Task: estimate the DFT (r2SCAN) result for strontium hafnate (space group Cmcm, #63) (uniaxial strain ∥ [100]: -2%).
Answer: mean atomic volume 20.7 A^3/atom

Q: What does rev-vdW-DF2 give for zirconium pentatelluride (space group Cmcm, #63) (uniaxial strain ∥ [001]: +1.5%)?
A: The mean atomic volume is 33.9 A^3/atom.